Q: What does r2SCAN on r2SCAN+rVV10 geometries give for a C atom (bonded to 2 H, O and C) of intact adsorbed EtOH on pristine p(2×2)-reconstructed Ge(100) with buckled dimers (adsorbed at an areal density of 0.78/nm²) (remark: less sure, as electrons probably drifted into a level that the hole pulls down)?
A: The final-state Bader charge of C, including the core-hole charge is -0.62 e and the Bader electrons gained by the adsorbate upon core-hole creation (overestimates the charge transfer) is 0.20.

Q: What does r2SCAN on r2SCAN+rVV10 geometries give for a C atom (bonded to 3 H and C; one of 2 alike) of intact adsorbed 3-hexyne on clean Mo(110) (adsorbed at an areal density of 0.89/nm²)?
A: The ground-state partial charge on C from Bader analysis is -0.01 e, the final-state Bader charge of C, including the core-hole charge is -1.08 e and the Bader electrons gained by the adsorbate upon core-hole creation (overestimates the charge transfer) is 0.51.

Q: What does r2SCAN on r2SCAN+rVV10 geometries give for a C atom (bonded to H, O and 2 C) of intact adsorbed AlMe2(OiPr) on hydroxylated α-Al2O3(0001), with 15.3 bridging OH per nm² (coverage 0.73 per nm²)?
A: The ground-state partial charge on C from Bader analysis is 0.60 e, the final-state Bader charge of C, including the core-hole charge is -0.53 e and the Bader electrons gained by the adsorbate upon core-hole creation (overestimates the charge transfer) is 0.09.

Q: What does RPBE give for interstitial C in Ni (Fm-3m) (ferromagnetic, most stable site, C next to 6 Ni)?
A: The Bader charge on C is -0.80 e, the carbon atomic volume V from Bader partitioning is 7.2 Å3, the C site moment, m(C) is 0.02 Bohr magnetons and the Δμ_tot relative to the defect-free crystal is -2.9 Bohr magnetons.

Task: estimate the r2SCAN on r2SCAN+rVV10 geometries result for a C atom (bonded to 3 H and N; one of 10 alike) of intact adsorbed Ta(NMe2)5 on InGaZnO4 (amorphous, 6.9 surface OH per nm²) (adsorbed at an areal density of 0.86/nm²) (remark: one small patch, and a learned potential made the glass; the surface is metastable, as it has a lower form; at best metastable, as a reacted form is lower).
Answer: ground-state partial charge on C from Bader analysis 0.37 e, final-state Bader charge of C, including the core-hole charge -0.79 e, Bader electrons gained by the adsorbate upon core-hole creation (overestimates the charge transfer) 0.08 and highest minus lowest initial-state C 1s core-level shift (CLS) among like atoms 0.79 eV

Task: estimate the r2SCAN on r2SCAN+rVV10 geometries result for a C atom (bonded to 3 H and C; one of 2 alike) of intact adsorbed tricarbonyl(2,3-dimethylbutadiene)ruthenium on clean Ru(0001) (adsorbed at an areal density of 0.99/nm²) (remark: at best metastable, as a reacted form is lower).
Answer: ground-state partial charge on C from Bader analysis 0.00 e

Task: estimate the r2SCAN on r2SCAN+rVV10 geometries result for a C atom (bonded to H, 2 C and Ni, and to Ru of the surface; one of 2 alike) of intact adsorbed NiCp2 on clean RuAl(110) slab (adsorbed at an areal density of 1.00/nm²) (remark: partly dissociated, with a bond stretched by over 18%).
Answer: ground-state partial charge on C from Bader analysis -0.15 e, final-state Bader charge of C, including the core-hole charge -1.19 e, Bader electrons gained by the adsorbate upon core-hole creation (overestimates the charge transfer) 0.82 and highest minus lowest initial-state C 1s core-level shift (CLS) among like atoms 0.19 eV

Task: estimate the r2SCAN on r2SCAN+rVV10 geometries result for a C atom (in C5H5Ru; bonded to H, 2 C and Ru; one of 5 alike) of the adsorbed product of the step N-H* + RuCp2 → N-Ru(C5H5)* + CpH on β-Si3N4(0001) with 6.0 NH2 and 6.0 NH per nm² (coverage 0.67 per nm²) (remark: the product may have lower forms).
Answer: ground-state partial charge on C from Bader analysis -0.12 e, final-state Bader charge of C, including the core-hole charge -1.18 e, Bader electrons gained by the adsorbate upon core-hole creation (overestimates the charge transfer) 0.30 and highest minus lowest initial-state C 1s core-level shift (CLS) among like atoms 0.18 eV

Q: What does r2SCAN on r2SCAN+rVV10 geometries give for a C atom (in C5H5Hf; bonded to H, 2 C and Hf; one of 5 alike) of the adsorbed product of the step O-H* + (O)2Hf(C5H5)(NMe2)* → (O)3Hf(C5H5)* + HNMe2 (earlier: HfCp(NMe2)3 binds at O-H and loses NMe2 as HNMe2, then the grafted group loses NMe2 as HNMe2 to another O-H) on surface-hydroxylated m-HfO2(-111) (2.3 OH_t and 2.3 OH_br per nm²) (adsorbed at an areal density of 0.76/nm²) (remark: the product may have lower forms)?
A: The ground-state partial charge on C from Bader analysis is -0.14 e, the final-state Bader charge of C, including the core-hole charge is -1.26 e, the Bader electrons gained by the adsorbate upon core-hole creation (overestimates the charge transfer) is 0.21 and the highest minus lowest initial-state C 1s core-level shift (CLS) among like atoms is 0.06 eV.

Q: What does r2SCAN on r2SCAN+rVV10 geometries give for a C atom (bonded to H and 2 C; one of 4 alike) of intact adsorbed benzotriazole on bare NiAl(110) (coverage 1.08 per nm²)?
A: The ground-state partial charge on C from Bader analysis is 0.01 e, the final-state Bader charge of C, including the core-hole charge is -1.27 e, the Bader electrons gained by the adsorbate upon core-hole creation (overestimates the charge transfer) is 0.94 and the highest minus lowest initial-state C 1s core-level shift (CLS) among like atoms is 0.26 eV.

Q: What does r2SCAN on r2SCAN+rVV10 geometries give for a C atom (in C6H18HfN3; bonded to 3 H and N; one of 6 alike) of the adsorbed product of the step Hf(NMe2)4 → Hf(NMe2)3* + NMe2* on clean GaAs(110) slab (adsorbed at an areal density of 0.74/nm²) (remark: the product may have lower forms)?
A: The ground-state partial charge on C from Bader analysis is 0.28 e, the final-state Bader charge of C, including the core-hole charge is -0.79 e, the Bader electrons gained by the adsorbate upon core-hole creation (overestimates the charge transfer) is 0.17 and the highest minus lowest initial-state C 1s core-level shift (CLS) among like atoms is 0.39 eV.

Task: estimate the r2SCAN on r2SCAN+rVV10 geometries result for a C atom (in C4H8O; bonded to 2 H and 2 C; one of 2 alike) of reacted butanal (turned into C4H9O2 (with OH from the slab, on Si)) on α-cristobalite SiO2(101) with 4.9 single silanols per nm² (coverage 0.61 per nm²) (remark: other products may be lower).
Answer: ground-state partial charge on C from Bader analysis 0.09 e, final-state Bader charge of C, including the core-hole charge -1.09 e, Bader electrons gained by the adsorbate upon core-hole creation (overestimates the charge transfer) 0.09 and highest minus lowest initial-state C 1s core-level shift (CLS) among like atoms 0.20 eV